Task: estimate the r²SCAN+rVV10 with HSE06 band edges result for Pm-3m FeRh(111) on P63/mmc InSe(0001) (remark: this method failed a lab check: a barrier's change between two metals on one substrate).
Answer: electron barrier -0.0828 eV and hole barrier 1.20 eV

Task: estimate the r²SCAN+rVV10 result for the LiF(100)/BiOCl(001) interface.
Answer: work of separation 0.242 J/m², shortest distance across 2.88 Å and interface dipole 0.0426 eV

Q: What does r²SCAN+rVV10 give for Fm-3m RbBr(100) on R-3c GaBO3(10-14)?
A: The work of separation is 0.325 J/m², the shortest distance across is 2.78 Å and the interface dipole is -1.31 eV.

Task: estimate the r²SCAN+rVV10 with HSE06 band edges result for the VN(100)/1L PbI2 contact (remark: this method failed a lab check: a barrier's change between two contacts, against spectra).
Answer: hole barrier 2.90 eV